Simulation summary

crystal & symmetry & theory & computed minimum direct energy gap [eV] \\
\hline
K3MoCl6 (tripotassium hexachloromolybdate) & #14 & hybrid DFT (HSE06) & 3.78 \\